Computed values

HSEsol run on LiZrBi (space group P4/nmm, no. 129), on the lattice of ScZrBi finished: calculated bandgap = 0.00 eV
hybrid DFT (HSE06) run on Mg2ZnCd3S2Se4 (space group P1, no. 1) finished: enthalpy of formation = -1.03 eV per atom
SevenNet-0+D3(BJ) (machine-learned potential) run on Ba3Sr2N2S2 (space group Cm, no. 8) finished: cell volume per atom = 28.8 Å3/atom
r2SCAN+SOC run on Pd3AgCu2 (space group P-3m1, no. 164) finished: mean density of states in a window of roughly ±0.2 eV centred on E_F = 0.448 states/eV per atom
DFT-LDA run on PdMg (space group R-3m) finished: mean density of states in a window of roughly ±0.4 eV centred on E_F = 0.368 states/eV per atom
DFT (r2SCAN) run on Pb4SSe2Te (space group P4/mmm), +1% biaxial strain in the (001) plane, other dimensions held finished: nearest-neighbor distance averaged over all atoms = 3.040 angstrom, minimum first-shell distance around Te = 3.150 angstrom, longest Te bond length in the first coordination shell = 3.272 angstrom
r2SCAN+D4 run on BaInBO3F2 (space group P63/m) finished: effective mass of electrons = 0.51 m0
DFT (PBEsol) run on Sc3HfZn4 (space group P4/mmm) (remark: without LO-TO splitting) finished: ω_max(Γ) = 215 cm-1